First-principles data

## MgBe3S4 [I-42m]
r²SCAN results
crystallographic density Dx: 2.29 g/cm3
E_compound − E_competing phases: 68 meV per atom
atomization energy per atom: 4.38 eV per atom

## ordered Ge0.25Si0.75 [R3m]
r2SCAN+rVV10 results
crystallographic density Dx: 3.16 g/cm3
E_compound − E_competing phases: 8 meV per atom
atomization energy per atom: 4.62 eV per atom

## Te [Pm-3m], spin-unpolarized
r2SCAN+rVV10 results
crystallographic density Dx: 6.64 g/cm3
atomization energy per atom: 2.44 eV per atom
Fermi-level density of states: 0.54 per eV per atom
measured: Te (P3121): cohesive energy = 47 kcal/mol; Te (rhombic (as listed), metallic): density = 6.25 g/cm³

## Al1 Ga2 Li1 Mg1 Te4 [P21/c]
r2SCAN+rVV10 results
crystallographic density Dx: 4.38 g/cm3
atomization energy per atom: 3.25 eV per atom